Computed values

Q: What does rev-vdW-DF2//r2SCAN+rVV10 give for the reaction O-H* + HfCl4 → O-HfCl3* + HCl at a full inhibitor layer of 1,2-ethanedithiol (bound by ethanedithiol + OH* → C2H5S2* + H2O; 3.3 per nm²), less one molecule per cell, on amorphous HfO2 with 6.7 OH/nm² (A = 1.19 nm² per cell) (remark: not checked against measurements; an unconfirmed saddle; one patch of a glass that a learned potential made)?
A: The TS energy relative to separated reactants is -0.20 eV, the activation barrier relative to the adsorbed state is 0.87 eV and the change in transition-state energy due to the inhibitor (inhibited − uninhibited, most favorable site on each) is 1.12 eV.